PW91 gives the tetragonal Al2CoRu(110) surface in P4/mmm (slab thickness = 6.2 Å) a calculated band gap of 0.00 eV.

DFT (PBE) predicts that a neutral Ta-on-Mo antisite in TaWMoN3 in R3 (24-atom cell, from the pure elements) has a formation energy of -1.68 eV.

r2SCAN+D3(BJ)-ATM gives neutral hydrogen in an interstitial position in B2 RuZr in Pm-3m (supercell of 32 atoms, under zirconium-rich conditions) (remark: doubtful: it includes the strain energy of another functional's geometry) a formation energy of 0.22 eV.

SCAN gives Cd3Pr in Fm-3m (remark: not the ground state) a net magnetic moment of 0.61 μB per atom.

PET-OMAD-S (machine-learned potential) predicts that Si substituting for Ga in In2GaAlSb4 in P-4m2 (1 in 4) has a substitution energy of 0.78 eV.

DFT (PBEsol) gives the rhombohedral GeSnSSe(11-20) surface in R3m (slab thickness = 4.0 Å) a surface energy of 0.22 J/m².

r2SCAN meta-GGA gives a neutral vacant tungsten site (site 1 of 2) in rhombohedral W2Zr2C3 in R3m (28-site supercell, all Δμ = 0 relative to the elemental phases) a formation energy of 3.34 eV.

DFT (PBEsol) gives the (100) surface plane of tetragonal zirconium titanate (ZrTiO4) in I-4m2 (slab thickness = 5.8 Å) an electron affinity of 4.03 eV.